- monoclinic BaLiBS<sub>3</sub> in P2<sub>1</sub>/c, No. 14: r2SCAN first moment of the normalized lithium partial phonon density of states 295 cm⁻¹, first moment of the normalized barium partial phonon density of states 76 cm⁻¹, first moment of the normalized boron partial phonon density of states 622 cm⁻¹, first moment of the normalized sulfur partial phonon density of states 226 cm⁻¹
- monoclinic ZrCe<sub>2</sub>Ca<sub>3</sub>N<sub>6</sub> in C2/m, No. 12: r2SCAN avg. on-site spring constant k of Ca 122 N/m, avg. on-site spring constant k of Ce 255 N/m, avg. on-site spring constant k of Zr 229 N/m, avg. on-site spring constant k of N 125 N/m
- tetragonal CdCu<sub>2</sub>SiSe<sub>4</sub> in I-42m, No. 121: r2SCAN calculated direct band gap 0.75 eV
- trigonal Cu<sub>2</sub>Mg<sub>2</sub>Ca<sub>3</sub>As<sub>4</sub> in P-3m1, No. 164, conduction electrons: HSE06 + spin-orbit coupling peak relaxation-time-normalized power factor at 600 K with S at least 100 μV K⁻¹ in absolute value 34 ×10¹⁰ W/(m K² s)